{"compound": "GaSnS3", "space_group": "P21", "method": "r2SCAN+rVV10", "formation energy [eV/atom]": -0.58}
{"compound": "orthorhombic ScMn2O5", "space_group": "Pbam", "method": "r2SCAN+U", "distance to the next valence band of its spin [eV]": 0.32}
{"compound": "monoclinic terbium metaborate", "space_group": "C2/c", "method": "HSE06", "remark": "4f levels left out", "calculated least direct gap [eV]": 7.69}
{"compound": "Ta4NiGe", "space_group": "I422", "method": "r²SCAN", "nearest neighbours (Ni–Ge) [Å]": 2.50, "nearest neighbours (Ta–Ni) [Å]": 2.66}
{"compound": "orthorhombic PdZr3Sb7", "space_group": "Pnma", "method": "r²SCAN", "mean Bader basin volume (Zr) [Å³]": 15.6, "mean Bader basin volume (Pd) [Å³]": 19.6, "mean Bader basin volume (Sb) [Å³]": 27.4}
{"compound": "monoclinic CsSbSiS4", "space_group": "P2_1/m", "method": "r2SCAN+rVV10", "quadrupole coupling size (Sb) [MHz]": 207, "highest NQR line (Sb) [MHz]": 60.2, "field gradient Vzz (Si) [×10²¹ V/m²]": -2.51, "field gradient's asymmetry (Si)": 0.07}
{"compound": "hexagonal GaInMg2Sc2", "space_group": "P-6m2", "method": "r²SCAN", "remark": "metallic, and in good metals electrons carry most of the heat", "bulk over shear modulus": 1.43, "longitudinal sound speed [km/s]": 5.45, "transverse sound speed [km/s]": 3.28, "mean sound speed [km/s]": 3.62, "Debye temperature [K]": 391, "minimum lattice thermal conductivity [W/(m K)]": 0.88}
{"compound": "Rb2Li14Sn3O14", "space_group": "Immm", "method": "r²SCAN", "electrons per atom (filled shells, O 2p)": 5.3, "band centre from the valence band top (filled shells, O 2p) [eV]": -1.38}
{"compound": "monoclinic K3LaP2O8", "space_group": "P2_1/m", "method": "r²SCAN", "gap slope with pressure [meV/GPa]": 54.5, "calculated gap slope with log volume [eV]": -2.98, "calculated least direct gap slope with log volume [eV]": -3.08, "hydrostatic bulk modulus [GPa]": 54.7}
{"compound": "trigonal VSrKCl6", "space_group": "P-31c", "method": "r2SCAN+U+rVV10", "Curie temperature [K]": 0.61, "mean field temperature [K]": 0.97, "Curie Weiss temperature [K]": 0.97, "magnon bandwidth [meV]": 0.64, "spin wave stiffness [meV Å²]": 1.1, "exchange stiffness [pJ/m]": 0.00}
{"compound": "Na4SmTm3Te8", "space_group": "R-3m", "method": "r2SCAN+rVV10", "electron density of states mass [m_e]": 1.1, "effective density of conduction states at 300 K [per cm³]": 3e+19, "distance to the next conduction band [eV]": 0.00, "hole mass [m_e]": 0.51, "hole density of states mass [m_e]": 1.1, "effective density of valence states at 300 K [per cm³]": 2.7e+19}
{"compound": "orthorhombic HfAg2SrF8", "space_group": "Pmmm", "method": "r²SCAN", "shear modulus [GPa]": 23.4, "Young's modulus [GPa]": 63.4, "Poisson ratio": 0.36, "density [g/cm³]": 6.03, "hydrostatic bulk modulus [GPa]": 72.8, "universal anisotropy index": 0.84}
{"compound": "orthorhombic RhCr2B2", "space_group": "Immm", "method": "r²SCAN", "absorption of a small sphere in water (400 to 700 nm) [μm²/μm³]": 10, "absorption of a small sphere in water (700 to 1350 nm) [μm²/μm³]": 2.8}
{"compound": "orthorhombic Rh2YSi4", "space_group": "Pnma", "method": "r²SCAN", "interband ε2 (3 eV)": 18, "interband ε2 (5 eV)": 10}
{"compound": "orthorhombic Ag5Pd6Nb", "space_group": "Cmmm", "method": "r²SCAN", "resistivity times mean free path along worst axis [×10⁻¹⁶ Ω m²]": 24.4}
{"compound": "orthorhombic NiMnP", "space_group": "Pnma", "method": "r²SCAN", "largest spin moment within a sphere [μB]": 3.44, "mean spin splitting in the top 1 eV of filled states [eV]": 0.052, "mean spin splitting in the bottom 1 eV of empty states [eV]": 0.095, "largest spin polarisation of a current [%]": 6, "best other order less best altermagnet [meV per magnetic atom]": 4.3}
{"compound": "monoclinic Ga6RhCa2", "space_group": "C2/m", "method": "r²SCAN", "permittivity at 633 nm (ε1)": -5.3, "permittivity at 633 nm (ε2)": 28}
{"compound": "cubic PtIr7", "space_group": "Fm-3m", "method": "r²SCAN", "reflectance (450 nm) [%]": 75, "reflectance (550 nm) [%]": 74, "reflectance (633 nm) [%]": 76, "reflectance (650 nm) [%]": 76}
{"compound": "triclinic V2Al2Rb2O9", "space_group": "P-1", "method": "r²SCAN", "distance to the next valence band [eV]": 0.01}
{"compound": "trigonal TiBiS2", "space_group": "P3m1", "method": "r2SCAN+rVV10", "volume [Å³/atom]": 21.1}
{"compound": "tetragonal Co5NbSc2B2", "space_group": "P4/mbm", "method": "r²SCAN", "electrons per atom (filled shells, B 2p)": 2.7, "band centre from the Fermi level (filled shells, B 2p) [eV]": -4.08}
{"compound": "rhombohedral ordered Sn0.5Ge0.5Sb", "space_group": "R-3m", "method": "r2SCAN+rVV10", "states at the Fermi level per eV per atom of its element (Sn 5s)": 0.084, "states at the Fermi level per eV per atom of its element (Sn 5p)": 0.27, "states at the Fermi level per eV per atom of its element (Ge 4s)": 0.10, "states at the Fermi level per eV per atom of its element (Ge 4p)": 0.23, "states at the Fermi level per eV per atom of its element (Sb 5s)": 0.035, "states at the Fermi level per eV per atom of its element (Sb 5p)": 0.45}
{"compound": "hexagonal GaNb2N", "space_group": "P6_3/mmc", "method": "r²SCAN", "quadrupole coupling size (Ga) [MHz]": 58.0, "highest NQR line (Ga) [MHz]": 29.0, "field gradient Vzz (N) [×10²¹ V/m²]": -0.39, "field gradient's asymmetry (N)": 0.00, "quadrupole coupling size (N) [MHz]": 0.194, "highest NQR line (N) [MHz]": 0.146}
{"compound": "rhombohedral V2TiC2", "space_group": "R-3m", "method": "r²SCAN", "mean interband ε2 from 800 to 2500 nm": 41}